{"compound": "Mg2InSb2", "space_group": "P-3m1", "method": "r2SCAN+rVV10", "V/N [Å3/atom]": 28}
{"compound": "ScHf2Mn9", "space_group": "P1", "method": "DFT (r2SCAN)", "V/N [Å3/atom]": 16}
{"compound": "LiCdF3", "space_group": "P6_322", "method": "DFT (r2SCAN)", "V/N [Å3/atom]": 12}
{"compound": "RbCaGaTe3", "space_group": "Cmcm", "method": "r2SCAN+rVV10", "V/N [Å3/atom]": 35}
{"compound": "Ca3Ag2Ge4", "space_group": "C2/m", "method": "DFT (r2SCAN)", "V/N [Å3/atom]": 22}
{"compound": "Sc8CP3Se4", "space_group": "R-3m", "method": "DFT (r2SCAN)", "V/N [Å3/atom]": 19}
{"compound": "ScAgGa6", "space_group": "Cmmm", "method": "DFT (r2SCAN)", "V/N [Å3/atom]": 18}
{"compound": "KAg3F6", "space_group": "Cmmm", "method": "DFT (r2SCAN)", "V/N [Å3/atom]": 17}